Computed values

PBEsol ΔSCF on r²SCAN+rVV10 geometries predicts that a Ga atom (bonded to 3 C, and to O of the surface) of intact adsorbed GaEt3 on hydroxylated (-111) face of monoclinic-phase HfO2 bearing 2.3 terminal and 2.3 bridging OH groups per square nanometer (coverage 0.76 per nm²) (remark: not checked against measurements) has a core-level Ga 2p3/2 binding-energy shift (relative to Ga bonded to 3 C in gaseous GaEt3) of -1.82 eV. HSE06 on r²SCAN geometries predicts that an O atom (bonded to 2 In and 1 Zn; 2.69 Å from the defect) at interstitial H (charge -1; as H on metal; nearest metals In at 1.8 Å, Zn at 2.0 Å, Zn at 2.4 Å, Zn at 2.5 Å and In at 3.2 Å) in reduced-density amorphous InGaZnO4 (ρ = 5.24 g cm⁻³) (remark: such values missed their lab check; a learned potential made the glass; usually not the lowest form at this charge) has a C_Q(¹⁷O) of 5.47 MHz. r²SCAN (VASP) predicts that Mg_Al at the ISF on the (111) plane in AlP (aluminum phosphide) (F-43m) (charge -1) (remark: not checked against measurements; uncertain by about 0.005 eV from the potential step across the fault) has a dopant segregation energy at the site closest to the fault plane, taken from the side of the polar fault with the lower dopant energy, negative values meaning segregation is favored of -0.015 eV and a dopant segregation energy at the most favorable site near the fault, taken from the side of the polar fault with the lower dopant energy, negative values meaning segregation is favored of -0.019 eV. HSE06 hybrid DFT gives O vacancy with added F near the amorphous HfO2/amorphous In2O3 interface (1.3 Å into the amorphous In2O3 from interface 1) (remark: one site in one model; shallow levels aren't counted) a stable charge state across the a-In2O3 band gap of 1 e. r²SCAN+rVV10//rev-vdW-DF2 gives the reaction Ni(CH2CHCH)(Cp)* → Ni(Cp)* + CH2CHCH* on Ni-terminated δ-Ni2Si(100) (axes b < a < c) (remark: this method puts whole depositions too far uphill) a reaction energy E_rxn, non-interacting separate adsorbates of 0.09 eV. HSE06 on r²SCAN geometries predicts that an O atom (bonded to 2 In and 1 Ga at 1.81 to 2.18 Å) in non-crystalline In-Ga oxide of metal composition In:Ga = 3:1 (defect-free, quenched sample 1) (remark: such values missed their lab check; a learned potential made the glass; the sign means little, as η is near 1) has a C_Q(¹⁷O) of 4.94 MHz. harmonic transition-state theory on r²SCAN+rVV10//rev-vdW-DF2 predicts that NH3* dissociation to NH2* + H* on CH2CHCH2/Rh(111) with 2.0 CH2CHCH2 species/nm² (1.01 nm² cell) (remark: the same calculation in rev-vdW-DF2 missed its lab check on clean surfaces' barriers; the slab's lower magnetic state isn't used) has a log10 k_f(200 °C) in s⁻¹ of 1.2, a log10 k_f(300 °C) in s⁻¹ of 3.2, a log10 k_f(400 °C) in s⁻¹ of 4.7, a base-10 logarithm of the per-site reverse rate constant in s⁻¹ at 300 °C and unit coverages of 2.2 and a log10 of the probability of reaction per impinging gas molecule at 300 °C, provided the layer does not block it of -3.9. ωB97M-V/C-PCM//B3LYP-D4 predicts that the aqueous-phase reaction between H2O2 and Ti(OH)3(OHf(OH)3) producing Hf(OH)3(OOH) and Ti(OH)4 (undissociated molecules at 1 mol/L in pure water, no explicit solvent) (remark: checked against only a few measurements) has a Gibbs free energy change for the reaction at 25 °C of 5.2 kJ mol⁻¹. r2SCAN meta-GGA predicts that an O atom (neighbours Ga at 1.83 Å (which has 2 O), Ga at 1.87 Å (4 O), Ga at 1.90 Å (5 O); 2.84 Å from the defect) at an O vacancy holding one H (charge 0; as H on metal; the missing O was bonded to 2 In and 1 Ga; nearest metals Ga at 1.9 Å, In at 2.0 Å, In at 2.3 Å, Ga at 3.3 Å and Zn at 3.4 Å) in amorphous In-Ga-Zn-O (In:Ga:Zn = 3:2:1) (remark: a learned potential made the glass; it may ionize in a larger cell; this form is never the stable one in HSE06) has an atomic s spin population ρ_s in the PAW sphere of 0.007 electrons and a p contribution to the atom's net spin in its projector augmented-wave (PAW) sphere of 0.061 electrons. rev-vdW-DF2 gives an adlayer of NH2 on Mo(111) (1.2 nm² cell) an E_f per adsorbate at 0.8 nm⁻² (average, referenced to NH3(g) and H2(g)) of -1.22 eV, an E_f per adsorbate at 3.3 nm⁻² (average, referenced to NH3(g) and H2(g)) of -1.22 eV, an E_f per adsorbate at 5.8 nm⁻² (average, referenced to NH3(g) and H2(g)) of -1.19 eV, an E_f per adsorbate at 7.5 nm⁻² (average, referenced to NH3(g) and H2(g)) of -1.14 eV, an E_f per adsorbate at 9.2 nm⁻² (average, referenced to NH3(g) and H2(g)) of -1.03 eV and an E_f per adsorbate at 11.6 nm⁻² (average, referenced to NH3(g) and H2(g)) of -0.84 eV. PBE0-D3(BJ)//ωB97X-D3(BJ) gives the gas-phase dissociation RuMe(CO) → RuMe + CO (remark: not checked against measurements) an energy required to break the bond at T = 0 K of 2.17 eV. DFT-LDA gives the P21/c monoclinic phase of ZrO2 with Ce dopants occupying 6.25% of cation sites (clamped to the polar phase's (001) plane at -2% biaxial strain, in its own lowest orientation, one quasi-random Zr30Ce2O64 cell) (remark: not checked against measurements) an energy difference from the polar Pca2_1 film, E − E_film(Pca2_1) of -11.7 meV per formula unit. ωB97M-V//ωB97X-D3(BJ) gives the gas-phase dissociation GeH3(OSiMe3)⁻ → GeH3⁻ + OSiMe3 (remark: not checked against measurements; the ion is at best metastable) a dissociation energy at 0 K of 2.26 eV. one-shot HSE06 on r²SCAN+rVV10 orbitals and geometries predicts that a polar o-phase (Pca21) Hf0.5Zr0.5O2 (101) film with 8 layers of metal ions and vacuum on both sides (polar axis c, Hf and Zr in alternate planes, with 1 × (O²⁻ added on the positive face and O²⁻ taken off on the negative face) per 37 Å² cell) (remark: this method missed its lab check; it may have no barrier to the lower form; only metastable; the k-mesh can miss a band edge) has an ionisation energy from the bulk band edge (polarisation's positive face) of 8.28 eV and a bulk-referenced ionization potential of the negatively polarized surface of 5.85 eV. HSE06 on r²SCAN+rVV10 geometries gives P42/nmc tetragonal Hf0.5Zr0.5O2 containing 12.5% lanthanum and 12.5% tantalum on the metal sites (stress-free, one quasi-random Hf12Zr12La4Ta4O64 cell) (remark: not checked against measurements; the tetragonal cell is distorted, and is tetragonal only on average) a computed band gap (counting any defect levels) of 5.2 eV. dielectric-dependent range-separated hybrid r²SCAN predicts that an adatom of W on free-standing monolayer WS2 (2H) under 2% biaxial compression has a stable charge state at midgap Fermi level of 0.00 e, a q_max (stable charge states) of 1 e and a lower limit of the stable charge-state range of -1 e.